DFT results

When the (001) surface of MgAl2O4 (Cmcm) (ending in O over Al, from the bulk band edges) is calculated with r²SCAN, the electron affinity is 1.30 eV.

We ran HSE06 on the (10-1) surface of Sr2Cu2HfS5 (C2/m) (ending in Cu over S, from the bulk band edges) and found that its electron affinity is 4.13 eV.

When the strontium nitride bromide (10-14) surface (R-3m) (outermost layer Sr, subsurface NBr, from the bulk band edges) is calculated with HSE06, the electron affinity is 0.78 eV.

When the NaMo6Cl13 (100) surface (P-1) (outermost layer Na, subsurface Cl, from the bulk band edges) is calculated with HSE06, the electron affinity is 3.47 eV.

When the vanadium(II) oxide (121) surface (Pmmn) (outermost layer VO, subsurface VO, from the bulk band edges) is calculated with HSE06, the electron affinity is -0.09 eV.

When the TiSn2O4 (111) surface (P4_2/mbc) (outermost layer O, subsurface O (out of SnO), Sn (out of SnO) and Sn, from the bulk band edges) is calculated with HSE06, the electron affinity is 3.28 eV.

When the BiRuO4 (110) surface (C2/c) (outermost layer O, subsurface Ru, from the bulk band edges) is calculated with HSE06, the electron affinity is 5.63 eV.

We ran HSE06 on the (100) surface of Ba2YAlO5 (P21/c) (ending in O over Ba, from the bulk band edges) and found that its electron affinity is 1.33 eV.

We ran HSE06 on the Ba2ZnMoO6 (100) surface (Fm-3m) (outermost layer a half layer of Ba, subsurface O, from the bulk band edges) and found that its electron affinity is 1.39 eV.

We ran r²SCAN+rVV10 on the ordered Mg0.5Cd0.5Te (010) surface (Pmn2_1) (outermost layer MgTe, subsurface MgTe, from the bulk band edges) and found that its electron affinity is 3.83 eV.

When the SrNiF6 (01-12) surface (R-3m) (outermost layer F, subsurface 2 F, from the bulk band edges) is calculated with HSE06, the electron affinity is 6.82 eV.

We ran r²SCAN on the (001) surface of Ba2Si3O8 (P21/c) (ending in O over Ba, 2 O, BaSi, O, 2 O, Si, 2 O, Si, Si, 2 O, Si, 2 O, O, BaSi and O, from the bulk band edges) and found that its electron affinity is 0.44 eV.

We ran r²SCAN+U on the nickel orthovanadate (010) surface (Cmce) (outermost layer a half layer of NiO2, subsurface NiVO2, from the bulk band edges) and found that its electron affinity is 3.82 eV.

We ran HSE06 on the A-phase vanadium(IV) oxide (001) surface (P4/ncc) (outermost layer VO2, subsurface VO2, from the bulk band edges) and found that its electron affinity is 3.97 eV.

When the BaLa2O4 (100) surface (Pnma) (outermost layer a half layer of Ba, subsurface O, from the bulk band edges) is calculated with r²SCAN, the electron affinity is 0.04 eV.

We ran r²SCAN on the SrZrSi2O7 (30-2) surface (P2_1/c) (outermost layer SrZrSiO4, subsurface O, from the bulk band edges) and found that its electron affinity is 1.23 eV.

When the strontium dioxide (201) surface (Pnma) (outermost layer O, subsurface Sr, from the bulk band edges) is calculated with HSE06, the electron affinity is 0.41 eV.

When the (100) surface of MgAs2 (I4122) (ending in 2 As over As, from the bulk band edges) is calculated with r²SCAN, the electron affinity is 4.56 eV.

We ran HSE06 on the Sr2TmTaO6 (001) surface (P2_1/c) (outermost layer O, subsurface 2 Sr, from the bulk band edges) (remark: 4f levels left out) and found that its electron affinity is -0.29 eV.

We ran HSE06 on the BaMnFeF7 (010) surface (P2_1/c) (outermost layer F, subsurface F and Mn, from the bulk band edges) and found that its electron affinity is 4.79 eV.

When the (10-14) surface of BaSrSeS (R3m) (ending in BaSrSeS over BaSrSeS, from the bulk band edges) is calculated with r²SCAN+rVV10, the electron affinity is 2.20 eV.

When the cubic double perovskite PMW (110) surface (outermost layer 2 O, subsurface Pb2MgWO2, from the bulk band edges) is calculated with r²SCAN, the electron affinity is 3.81 eV.

When the ordered Mg0.8Zn0.2Se (01-120) surface (R3m) (outermost layer Mg4ZnSe5, subsurface Mg4ZnSe5, from the bulk band edges) is calculated with HSE06, the electron affinity is 3.54 eV.

We ran HSE06 on the ZnCr2SnO6 (01-15) surface (R3) (outermost layer O, subsurface O and CrSn, from the bulk band edges) and found that its electron affinity is 3.33 eV.